Simulation summary

We ran SG4 on Ir3Si (space group I4/mcm, #140) (remark: doubtful: the average over energy may be far from the value at the Fermi level itself, and can even change the other way) and found that its density of states within about 0.4 eV of the Fermi energy is 0.578 states/eV per atom.
We ran GAM on a Li_{Zn} center in YSc2Pd4Zn (space group R-3m, #166) (1 in 4) and found that its density of states within about 0.4 eV of the Fermi energy is 0.728 states/eV per atom.